Calculated properties

clean TiN(100) surface, reaction [C4H9S]* + Si2Cl6 → Cl* + [C4H9S]Si(SiCl3)Cl2 at a full inhibitor layer of butanethiol (bound by BuSH → C4H9S* + ½ H2; 5.6 per nm²), less one molecule per cell,, 1.78 nm² cell by r2SCAN+rVV10 (remark: not checked against measurements; the reference layer relaxed to a lower form) → TS energy relative to separated reactants 1.72 eV, ETS − EIS, with the adsorbed state as initial state (IS) 2.15 eV
hydroxylated monoclinic HfO2(-111), with 2.3 terminal OH and 2.3 bridging OH per nm², reaction O-H* + Hf(NMe2)4 → O-Hf(NMe2)3* + HNMe2 (Hf(NMe2)4 = tetrakis(dimethylamido)hafnium) at a full inhibitor layer of aniline (bound by aniline + OH* → C6H6N* + H2O; 4.6 per nm²), less one molecule per cell,, 1.31 nm² cell, gas at 10 Pa by transition-state theory on ωB97M-V//r2SCAN+rVV10 (remark: not checked against measurements; a higher saddle may lie on the way; from a constrained structure, not a true saddle; with estimated vibrations) → log10 of the site-normalized net reaction rate in s⁻¹ at 150 °C, with competing channels neglected -41.6, log10 of the site-normalized net reaction rate in s⁻¹ at 250 °C, with competing channels neglected -35.3, log10 of the site-normalized net reaction rate in s⁻¹ at 350 °C, with competing channels neglected -31.0
Ru (0001), bare, reaction Ru(tmm)(CO)3 → Ru(tmm)(CO)2* + CO* (Ru(tmm)(CO)3 = tricarbonyl(trimethylenemethane)ruthenium) at a full inhibitor layer of 1-octanethiol (bound by OctSH → C8H17S* + ½ H2; 5.7 per nm²), 1.57 nm² cell, gas at 10 Pa by transition-state theory on r2SCAN+rVV10 (remark: not checked against measurements; a higher saddle may lie on the way; an unconfirmed saddle; the inhibitors move aside, over an unknown barrier; with estimated vibrations) → Arrhenius activation energy for reaction from the adsorbed state (250 °C) 2.27 eV, log₁₀ of the Arrhenius prefactor for the surface reaction starting from the adsorbed state, in s⁻¹, at 250 °C 12.5, log10(k/s⁻¹) from the adsorbed state at 250 °C -9.5, log10(k_rev/s⁻¹) at 250 °C 9.4, log10 of forward reaction events per site per second at 250 °C, disregarding the reverse reaction -20.9
W (110), bare, reaction [C8H17S]* + HfCl4 → Cl* + [C8H17S]HfCl3* at a full inhibitor layer of 1-octanethiol (bound by OctSH → C8H17S* + ½ H2; 6.1 per nm²), less one molecule per cell,, 1.48 nm² cell by optB88-vdW//r2SCAN+rVV10 (remark: not checked against measurements) → E(adsorbed products) − E(separated reactants) 0.15 eV, net reaction energy with reactants and products at infinite separation 2.77 eV
dried amorphous SiO2, with strained, exposed Si and 1.4 free OH per nm², bis(cyclopentadienyl)ruthenium adsorbed, 1.45 nm² cell, gas at 10 Pa by transition-state theory on rev-vdW-DF2//r2SCAN+rVV10 (remark: not checked against measurements; one patch of a glass that a learned potential made; the slab has a lower form) → base-10 logarithm of the equilibrium fractional coverage of the intact adsorbate at 250 °C, without reactions -6.2
Cu (111), bare, reaction [C6H5N]H* + Cu(hfac)2 → [C6H5N]Cu(hfac)* + Hhfac (Cu(hfac)2 = bis(hexafluoroacetylacetonato)copper) at a full inhibitor layer of aniline (bound by aniline → C6H6N* + ½ H2; 5.4 per nm²), 1.48 nm² cell, gas at 10 Pa by transition-state theory on optB88-vdW//r2SCAN+rVV10 (remark: not checked against measurements; a lower path may exist; crowded by its periodic images; from a constrained structure, not a true saddle; the final products' energy is unknown; with estimated vibrations) → log10 of the site-normalized net reaction rate in s⁻¹ at 150 °C, with competing channels neglected -61.0, log10 of the site-normalized net reaction rate in s⁻¹ at 250 °C, with competing channels neglected -48.8, log10 of the site-normalized net reaction rate in s⁻¹ at 350 °C, with competing channels neglected -41.1